Calculated properties

Compound, Symmetry, Theory, Result
Tm2Te4SO14, "P-1, No. 2", r2SCAN shifted to the HSE06 gap, refractive index at long wavelengths 1.97; electronic permittivity 3.88; refractive index at 589 nm 2.01; birefringence at long wavelengths 0.107; birefringence at 589 nm 0.118; Abbe number 32
GaSbCl6, "P21/c, No. 14", r2SCAN+rVV10 shifted to the HSE06 gap, refractive index at long wavelengths 1.86; electronic permittivity 3.47; refractive index at 589 nm 1.91; birefringence at long wavelengths 0.106; birefringence at 589 nm 0.126; Abbe number 26
Ba2CaCrN4, Pmmn, r2SCAN shifted to the HSE06 gap, refractive index at long wavelengths 2.48; electronic permittivity 6.17; refractive index at 589 nm 2.71; birefringence at long wavelengths 0.070; birefringence at 589 nm 0.105; onset of direct absorption at 1 per μm 2.43 eV
PbZnSn2Cl8, "P-1, No. 2", r2SCAN+rVV10 shifted to the HSE06 gap, refractive index at long wavelengths 2.14; electronic permittivity 4.57; refractive index at 589 nm 2.23; birefringence at long wavelengths 0.121; birefringence at 589 nm 0.148; Abbe number 17